Calculated properties

[SCAN] Ta (Im-3m): reflectance at 589 nm = 52.71 %, refractive index at 589 nm = 1.846, extinction coefficient at 589 nm = 2.741, refractive index at 193 nm = 1.399, extinction coefficient at 193 nm = 3.549; vs observed: refractive index 2.05 (at 579 nm)
[mTASK] TaSn3S6Se2 (Pm): reflectance at 589 nm = 17.66 %, refractive index at 589 nm = 2.077, extinction coefficient at 589 nm = 0.788, refractive index at 193 nm = 2.711, extinction coefficient at 193 nm = 1.347
[DFT-LDA] W4Ta7Mo5 (P-43m): reflectance at 589 nm = 55.97 %, refractive index at 589 nm = 3.286, extinction coefficient at 589 nm = 3.389, extinction coefficient at 193 nm = 3.143
[r²SCAN] Au5Sn (C2/m): reflectance at 589 nm = 76.33 %, extinction coefficient at 193 nm = 1.740